First-principles data

When the 180° ferroelectric domain wall parallel to (010) in the polar orthorhombic (Pca2_1) phase of Hf<sub>0.125</sub>Zr<sub>0.875</sub>O<sub>2</sub> (same tetragonal pattern on both sides, polar layers in registry, one random alloy configuration, 216-site supercell) is calculated with r2SCAN+rVV10 (remark: not checked against measurements; a lower form on the path isn't counted), the mean wall-motion energy barrier, wall kept planar, one step, with O staying in its cation tetrahedron is 21 mJ/m².